Simulation summary

| compound | symmetry | case | method | remark | result |
|---|---|---|---|---|---|
| m-hafnium dioxide | - | vacancy–Ba complex (Vac_{O}–Ba_{Hf}) | r²SCAN | - | metastable transition level above valence band (+1/0) 0.10 eV |
| monoclinic ZrO2 | P21/c | Sc on Zr's site next to interstitial F | PBE0 | Sc_Zr–F_i can rearrange into a lower defect | metastable transition level above valence band (-1/-2) 1.85 eV |